m-HfO2, Fe interstitial (Fe_{i}), charge state +3, total spin 3/2, approximate point group Ci (-1) by PBEsol on HSE06 geometries -> total iron spin population 2.53 electrons, total hafnium spin population 0.00 electrons, total oxygen spin population 0.47 electrons
alpha-quartz SiO2 in P3221, Fe substitutional on Si (Fe_{Si}), spin-2 center in the 0 charge state, symmetry close to C2 by PBEsol on HSE06 geometries -> total iron spin population 3.12 electrons, total oxygen spin population 0.81 electrons, total silicon spin population 0.07 electrons
ordered Hf0.5Zr0.5O2 in Pc, Fe substitutional on Hf (Fe_{Hf}), polar orthorhombic phase, Hf and Zr in alternate (001) planes, charge +2, spin 2, about C1 symmetry by HSE06 (remark: a lower, rearranged state exists; the ground state is unsure) -> total iron spin population 2.78 electrons, total hafnium spin population 0.00 electrons, total oxygen spin population 1.21 electrons, total zirconium spin population 0.01 electrons
wurtzite GaN in P63mc, Fe–vacancy complex (Fe_{Ga}–v_{Ga}), q = -3, S = 5/2, approximately C1 symmetry by r2SCAN on HSE06 geometries -> total iron spin population 3.93 electrons, total gallium spin population 0.13 electrons, total nitrogen spin population 0.94 electrons
β-Si3N4 in P63/m, interstitial Fe, charge +2, spin 2, about Ci symmetry by PBEsol on HSE06 geometries -> total iron spin population 3.53 electrons, total nitrogen spin population 0.45 electrons, total silicon spin population 0.02 electrons
diamond cubic Si in Fd-3m, interstitial Fe, charge +1, spin 3/2, about C3v symmetry by DD-PBE0 on HSE06 geometries -> total iron spin population 2.52 electrons, total silicon spin population 0.48 electrons
baddeleyite (ZrO2), Fe substitutional on Zr (Fe_{Zr}), spin-2 center in the 0 charge state, symmetry close to C1 by r2SCAN on HSE06 geometries (remark: the ground state is unsure) -> total iron spin population 3.51 electrons, total oxygen spin population 0.44 electrons, total zirconium spin population 0.04 electrons
rutile TiO2 in P42/mnm, Fe substitutional on Ti (Fe_{Ti}), charge -2, spin 2, about D2h symmetry by HSE06 -> total iron spin population 3.70 electrons, total oxygen spin population 0.22 electrons, total titanium spin population 0.08 electrons
bixbyite In2O3, Fe substitutional on In (Fe_{In}), defect charge 0, S = 5/2, In position (6 × O, d_avg = 2.19 Å), ~C2 point symmetry by PBEsol on HSE06 geometries -> total iron spin population 4.05 electrons, total indium spin population 0.06 electrons, total oxygen spin population 0.89 electrons
rutile SnO2 in P42/mnm, Fe on Sn's site, charge +1, spin 3/2, about D2h symmetry by HSE06 (remark: the ground state is unsure) -> total iron spin population 3.15 electrons, total oxygen spin population -0.19 electrons, total tin spin population 0.04 electrons